Calculated properties

Compound & Space group & System & Method & Density of states within about 0.2 eV of the Fermi energy [states/eV per atom] & ⟨v$_F$⟩ [10⁵ m/s] \\
\hline
AgCrZr$_2$ & P4/mmm, No. 123 & fixed Zr$_2$MoAg cell & N12 & 1.090 & 2.840 \\